Calculated properties

We ran r²SCAN on Cᵢ in m-hafnium oxide (charge +4, C1 symmetry, local vibrational mode: the highest of 4) (remark: its lab check passed, but had no case like this; the structure may be metastable in r2SCAN) and found that its ¹²C→¹³C isotope shift of the harmonic frequency for the defect's C atom is -34.3 cm⁻¹ and its ¹⁶O → ¹⁸O isotope shift of the harmonic frequency for an O atom 1.39 Å from the defect C atom is -5.4 cm⁻¹.